Calculated properties

GFN1-xTB (tight binding) predicts that SnSi2Ge in No. 156 has an energy of mixing ΔE_mix (reference states: SnSi3 and SnGe3, both in space group P3m1) of -27.62 meV/atom.